First-principles data

| compound | space group | case | functional | remark | result | experiment |
|---|---|---|---|---|---|---|
| 15R-SiC | R3m | - | HSE06@PBE | - | calculated largest energy gap near the Fermi level 2.891 eV; calculated ε(lowest unoccupied) − ε(highest occupied) 2.891 eV | band gap = 3.02 eV (15R, 0 K) |
| tetragonal LaOBiS2 | - | free-standing 2D crystal, 2-layer-thick film | vdW-DF | - | conduction band minimum below the vacuum level 4.49 eV | - |
| disilver selenide | Cmcm, #63 | (010) slab, slab thickness = 11.6 Å | DFT (PBEsol) | - | ionization potential 5.15 eV | - |
| SnHfSi2O8 | Cmm2, #35 | - | SevenNet-l3i5 (machine-learned potential) | - | mean atomic volume 10.2 Å³ per atom | - |
| Ga2ScLuO6 | P-3m1, #164 | - | MACE-MPA-0 (machine-learned potential) | - | isotropic shear modulus μ (Hill approximation) 78.77 GPa; Hill-averaged Young's modulus 204.3 GPa; maximum zone-centre vibrational frequency of the computational cell 651.5 cm-1; Poisson's ratio ν_H in the Hill approximation 0.297; longitudinal sound speed in the polycrystalline material 6.506 km s⁻¹; polycrystalline transverse sound velocity 3.497 km s⁻¹ | - |
| rocksalt scandium monobismuthide | - | - | DFT (PBEsol) | - | electronic density of states near the Fermi level (within about 0.2 eV) 0.198 states/eV per atom; average electron speed at the Fermi level 6.443 10⁵ m/s | - |
| GeBiAsSe4 | - | free-standing 2D crystal | r2SCAN+rVV10 | doubtful | conduction band minimum below the vacuum level 4.84 eV | - |
| Zn2Cd2S3Te | P3m1, #156 | - | PET-OMAD-S+D3(BJ) (machine-learned potential) | - | E_form -0.56 eV/atom | - |
| MoHfN2 | P-6m2, #187 | - | DFT (PBEsol) | - | frequency of the lowest Γ-point optical mode (negative values denote imaginary frequencies) 156.2 cm-1 | - |
| RhRu2 | C2/c, #15 | - | DFT (PBEsol) | doubtful: it includes the strain energy of another functional's geometry | E_form 0.00 eV/atom | - |
| wurtzite mercury(II) telluride | - | (10-10) slab, slab thickness = 8.0 Å | DFT (PBEsol) | - | specific surface energy 0.15 J/m2 | - |
| delta′-dititanium nitride | - | (001) slab, slab thickness = 8.8 Å | DFT (r2SCAN) | doubtful: it includes the strain energy of another functional's geometry | specific surface energy 2.01 J/m2 | - |
| NbTaAsP | Imm2, #44 | (100) slab, slab thickness = 10.1 Å | DFT (PBE) | doubtful: it includes the strain energy of another functional's geometry | specific surface energy 2.35 J/m2 | - |
| CuCo | P4/mmm, #123 | - | revTPSS | doubtful: it includes the strain energy of another functional's geometry | ΔH_mix from the Fm-3m end members Cu and Co 156.1 meV atom⁻¹ | - |
| NiPtSi2 | Pmn2_1, #31 | - | DFT (PBEsol) | - | E_form -0.65 eV/atom | - |
| titanium | Fm-3m, #225 | (110) slab, slab thickness = 18.6 Å | DFT (r2SCAN) | - | electronic density of states near the Fermi level (within about 0.2 eV) 1.396 states/eV per atom | - |
| CdMgAsCl | P3m1, #156 | - | DFT (PBEsol) | - | mean atomic volume 27.6 Å³ per atom | - |
| PdAg3 | I4/mmm | (100) surface, 10.3 Å film | DFT (PBE) | - | specific surface energy 0.98 J/m2 | - |
| tetragonal MoZnSr2O6 | - | vanadium substituting for Mo, 1 out of 4 | DFT (r2SCAN) | - | largest atomic spin magnetic moment 0.094 Bohr magnetons | - |
| AlNaGe | P4/nmm, #129 | - | SCAN | doubtful: it includes the strain energy of another functional's geometry | E_form -0.23 eV/atom | - |
| CdO | F-43m | - | DFT (PBEsol) | - | length of lattice vector a 5.048 angstrom; mass per unit volume 6.631 g/cm3; mean nearest-neighbour distance 2.186 angstrom; mean bond length at the Cd site for 4-fold coordination 2.186 angstrom | CdO (cubic, Fm-3m): density = 8150 kg/m³ (298 K) |
| Ga4Te2SeS | P3m1, #156 | Ge substituting for Ga (site 1 of 4), 1 out of 16 | DFT-LDA | doubtful: it includes the strain energy of another functional's geometry | substitution energy 1.08 eV | - |
| PbSi2Ge3 | Cm | - | PET-OMat-S (machine-learned potential) | - | maximum zone-centre vibrational frequency of the computational cell 373.7 cm-1 | - |
| NbTaCN | R3m, #160 | O substituting for N, doped with 14.3% oxygen | DFT (PBEsol) | - | electronic density of states near the Fermi level (within about 0.4 eV) 0.316 states/eV per atom | - |